Simulation summary

At the DFT-r2SCAN level, the (11-20) facet of Ti4Fe3Co in #166 shows an E_vac − EF of 4.5 eV.